PBE+D3(BJ) predicts that an atomically thin sheet of SnPtSe4 (C2/m) (1 layer) has a valence band maximum below the vacuum level of 5.42 eV.
LDA gives lithium thiogallate(100) (Pmn2_1) (17.1 Å film) a valence band maximum below the vacuum level of 6.04 eV.
r2SCAN predicts that indium monotelluride(101) (I4/mcm) (8.1 Å film) has a valence band maximum below the vacuum level of 4.31 eV.
LDA predicts that an atomically thin sheet of InGaS2 (R3m) (3 layers) (remark: doubtful) has a valence band maximum below the vacuum level of 5.28 eV.
HSE06 predicts that CuIn2PS2(100) (I-4m2) (8.0 Å film) has a valence band maximum below the vacuum level of 5.18 eV.
When SiO2 (amorphous) is measured, the ionisation energy is 9.4 eV. HSE06 predicts that α-cristobalite silica(100) (7.6 Å film) has a valence band maximum below the vacuum level of 9.40 eV.
r2SCAN+D3(BJ) predicts that KO3Cl phase II(11-20) (R3m) (8.6 Å film) has a valence band maximum below the vacuum level of 6.72 eV.
PBE predicts that CuPt-ordered InGaSb2(11-20) (6.8 Å film) has a valence band maximum below the vacuum level of 4.61 eV.